Calculated properties

* the reaction RuCl4* → RuCl3* + Cl* on Ru(0001) precovered with 9.8 O per nm², 1.02 nm² cell: rev-vdW-DF2 Ru-Cl separation at the saddle point for the dissociating bond 3.31 Å, abs(ν_imag) at the TS, rigid slab 25 cm^-1, Bader charge on the adsorbate in the transition state (net) -0.44 e, zero-point energy correction to the forward activation energy -0.02 eV
* *RuCl2(CO)3 + *H → *RuCl(CO)3 + *HCl on the mixed Al/Ru-terminated RuAl(110) surface: rev-vdW-DF2 (remark: the barrier may be too low, as DFT didn't follow the whole path; the saddle is mainly another motion than the bond's breaking) Ru-Cl separation at the saddle point for the dissociating bond 4.15 Å, forming Cl-H bond distance at the TS 1.34 Å, abs(ν_imag) at the TS, rigid slab 287 cm^-1, Bader charge on the adsorbate in the transition state (net) -1.87 e, zero-point energy correction to the forward activation energy -0.03 eV